crystal  space group  case  theory  remark  specific surface energy [J m-2]
orthorhombic NbCaO3  -  (012)-oriented surface  r²SCAN+rVV10  perhaps lowered by a distortion  1.50
Ti8NiCa3F40  #8  (010)-oriented surface  DFT (r2SCAN)  -  0.28
WIn31Te16S32  #8  (11-1)-oriented surface  r²SCAN+rVV10  perhaps lowered by a distortion  0.50
MoLu2O6  #15  (100)-oriented surface  DFT (r2SCAN)  -  1.03
tetragonal V5Si3  -  (100)-oriented surface  DFT (PBEsol)  -  2.86
FeV20Si4C7  #35  (101)-oriented surface  DFT (r2SCAN)  -  2.80
NaTiO(BO3)  Pnma  (211) surface  DFT (r2SCAN)  -  0.72
Gd  R-3m  (0001) surface  DFT (r2SCAN)  -  0.89
SnRuCo2  #225  (221)-oriented surface  DFT (r2SCAN)  -  1.56
takedaite (Ca3B2O6)  -  (10-14)-oriented surface  DFT (r2SCAN)  -  0.83
CdSnSb2  I-42d  (101) surface  r²SCAN+rVV10  -  0.61
NiSr2Ge3  #69  (012)-oriented surface, ISPIN = 1  DFT (r2SCAN)  -  0.84
L21 GaTaFe2  -  (210)-oriented surface  DFT (r2SCAN)  -  2.43
Mn2FeCr3O8  R-3m  (0001) surface  r²SCAN+U  may be polar  1.86
Cs2WO4  Pnma  (013) surface  r²SCAN+rVV10  -  0.33
Ni2Sc3  #148  (11-26)-oriented surface, ISPIN = 1  DFT (r2SCAN)  -  1.40